Simulation summary

BaAg2As2 (I4/mmm), +1.6% uniaxial strain along [001]
functional: MS-B86bl
spectral reflectance at 589 nm: 37.62 %
real refractive index (589 nm): 2.624
k at 589 nm: 1.922
real refractive index (193 nm): 1.373
k at 193 nm: 1.779

CrSn2 (P6_222)
functional: v2-sregTM
magnetization M: 0.86 μB per atom